We ran RPBE at r2SCAN's lattice on a H interstitial in gallium(III) antimonide-I (charge +1, C3v symmetry, local vibrational mode: the highest of 2, mainly a stretch of Sb-H) (remark: rough, as the stretch pulls hard on its neighbours) and found that its harmonic vibrational frequency (64-site supercell, single k-point) is 1716 cm-1.
When substitutional Ag on the Zn site neighboring substitutional Si on the Zn site in zincite (zinc monoxide) (charge +1, C1 symmetry, local vibrational mode: the highest of 5, mainly a stretch of O-Si) is calculated with DFT-r2SCAN (remark: its lab check passed, but had no case like this), the harmonic frequency is 905 cm-1, the ω_harm (defect ²⁸Si → ³⁰Si) is 892 cm-1 and the harmonic frequency ω with an O atom 1.63 Å away from the defect's Si labeled as ¹⁸O instead of ¹⁶O is 878 cm-1.
We ran HSE06 at r2SCAN's lattice on substitutional Be on the Ga site neighboring the N vacancy in wurtzite gallium mononitride (P6₃mc) (charge 0, C3v symmetry, local vibrational mode: the highest of 3, 2-fold degenerate) (remark: may lie within the host's longitudinal optical band) and found that its harmonic frequency is 788 cm-1.
We ran DFT-PBEsol on the band of the bend of OH bonded to Hf and In (the higher in wavenumber of 2 such; one mode per cell) at the reacting site before the step O-HfCl3* + H2O → O-HfCl2(OH)* + HCl (earlier: HfCl4 binds at O-H and loses Cl as HCl) on InGaZnO₄ (amorphous, surface OH: 6.9 nm⁻²) (1.2 nm² supercell) (remark: such values missed their lab check in r2SCAN+rVV10; one small patch, and a learned potential made the glass; other bonds also changed, which the equation doesn't show) and found that its harmonic vibrational frequency is 1251 cm-1.